In₅Al₂As₇ (space group No. 1), Fe_Al defect (site 2 of 2), 1 in every 4 substituted by r2SCAN+rVV10 → net μ_spin per cell 5 μB, highest spin moment of any atom 3.629 μB
TiRhPtZn (space group I-4m2) by DFT-PBEsol → cell volume per atom 14.0 Å³/atom
ordered In₀.₃₇₅Ga₀.₆₂₅N (space group No. 6), Vac_Ga× defect (site 4 of 5), 32-atom cell, μi = μi(pure element) by PET-OMat-S (machine-learned potential) → formation energy E_f 6.82 eV
ZnCdGe₂O₆ (space group No. 146) by SevenNet-l3i5+D3(BJ) (machine-learned potential) → bulk modulus B 184 GPa
Mo2S3Te (space group P2/m) by SCAN+rVV10 → me* 0.62 m₀
Y₂Pt₃NiGe₄ (space group No. 21), Ga_Ge defect (site 2 of 3), 1 in every 12 substituted by BLYP (remark: doubtful: it includes the strain energy of another functional's geometry) → energy of substitution -0.55 eV
NaCl-type cadmium selenide by DFT-PBEsol → electronic density of states near the Fermi level (within about 0.4 eV) 0.332 states/eV per atom
In2Ga3P4As (space group Imm2), neutral P interstitial, 30-atom cell, from the pure elements by DFT-r2SCAN → formation energy E_f 2.91 eV
Sr₂PtNi₃Sb₄ (space group No. 115), Sb_Ni× defect (5-fold site), 30-atom supercell by DFT-r2SCAN → electronic density of states near the Fermi level (within about 0.4 eV) 0.443 states/eV per atom
MgZr₂As₂ (space group No. 127), (101)-oriented surface, 12.8-Å-thick slab by HSE03 → calculated bandgap energy 0.00 eV
Mg₃NbCo₈ (space group No. 156), Nb_Co× defect (site 4 of 4), 36-atom supercell by DFT-r2SCAN → mean radial displacement of the defect's first coordination shell (positive outward) 0.070 angstrom, maximum displacement of a host atom from its unrelaxed position 0.111 angstrom
Pt₂AuZn₆ (space group No. 12), (100)-oriented surface, 8.1-Å-thick slab by BEEF-vdW → calculated bandgap energy 0.00 eV
VW₂CN₂ (space group No. 187), (112̄0)-oriented surface, 7.1-Å-thick slab by DFT-HSE06 → electronic density of states near the Fermi level (within about 0.2 eV) 0.360 states/eV per atom
InGa₃Se₄Te₄ (space group No. 1) by DFT-PBEsol → cell volume per atom 27.2 Å³/atom
GaAl₆As₇ (space group No. 119), Vac_As× defect (site 4 of 4), 28-atom cell, μi = μi(pure element) by MACE-MPA-0 (machine-learned potential) → formation energy E_f 3.41 eV
K2AgAuTe2 (space group P-6m2), (11-20) surface, 9.4 Å film by BEEF-vdW → ionization potential (IP) 4.77 eV
KTlCdSnTe₄ (space group No. 23), (010)-oriented surface, 12.6-Å-thick slab by DFT-HSE06 → calculated lowest direct band-gap energy E_dir 2.057 eV
Ca₂Ag₆Zn (space group No. 164), (0001)-oriented surface, 12.1-Å-thick slab by DFT-r2SCAN → calculated bandgap energy 0.00 eV
Li₃Nb₂VCo₃Al₃ (space group No. 9) by DFT-r2SCAN → E_form -0.15 eV/atom
NbW₈ (space group No. 139) by r2SCAN+SOC (remark: doubtful: it includes the strain energy of another functional's geometry) → E_form -0.02 eV/atom
Ti4GaC2As (space group P-6m2), (11-20) surface, 7.7 Å film by DFT-PBEsol → E_surf 2.38 J/m²
Zr₄SnC₂Sb (space group No. 187), Vac_Zr× defect (site 1 of 2), 32-atom supercell by r2SCAN+SOC → electronic density of states near the Fermi level (within about 0.4 eV) 0.377 states/eV per atom
TiRhAs, (110) film, film thickness ~8 Å, plane indexed on the ordered lattice, P replacing the outermost As atoms by DFT-r2SCAN → calculated lowest direct band-gap energy E_dir 0.192 eV
Ir₃ZnGa₂ (space group No. 123), (110)-oriented surface, 4.3-Å-thick slab by r2SCAN+SOC → calculated bandgap energy 0.00 eV
Hf₂TiCu₄Si₄ (space group No. 71) by SOGGA11 (remark: doubtful: it includes the strain energy of another functional's geometry) → ΔH_mix relative to Hf₃Cu₄Si₄ (Immm) and Ti₃Cu₄Si₄ (Immm) 9.925 meV/atom
In2S2Se (space group C2/c) by DFT-r2SCAN → cell volume per atom 23.4 Å³/atom
NbAu₂Ag (space group No. 8), Vac_Nb× defect, 36-atom supercell by DFT-HSE06 → electronic density of states near the Fermi level (within about 0.4 eV) 0.438 states/eV per atom
Ta2Ni3Rh (space group Amm2) by DFT-r2SCAN → cell volume per atom 13.6 Å³/atom
Mg₂CdZnO₄ (space group No. 123), Vac_Mg× defect (site 2 of 2), 32-atom supercell by DFT-HSE06 (remark: doubtful) → net μ_spin per cell 0.500 μB, highest spin moment of any atom 0.076 μB
Pd₃Ni (space group No. 139), (100)-oriented surface, 7.6-Å-thick slab by vdW-DF-cx → WF 4.98 eV
RbZnAuTe₂ (space group No. 67) by MACE-MPA-0 (machine-learned potential) → θD from elastic constants 82.97 K
Mg₅NiO₆ (space group No. 12), Vac_Mg× defect (site 1 of 3), 36-atom cell, μi = μi(pure element) by DFT-HSE06 (remark: doubtful: it includes the strain energy of another functional's geometry) → formation energy E_f 7.86 eV